Calculated properties

NiAsP in Pmn2$_1$, (110) slab by PET-MAD => non-dissociative CH$_4$ adsorption energy for structures optimised and evaluated with a machine-learning interatomic potential -0.15 eV